Simulation summary

With DFT-PBEsol, we obtain for ScAlO<sub>3</sub> perovskite (remark: doubtful: the differences between the cells may be largely numerical noise or rounding) an orientationally averaged effective hole mass (harmonic average) of 1.082 m_0.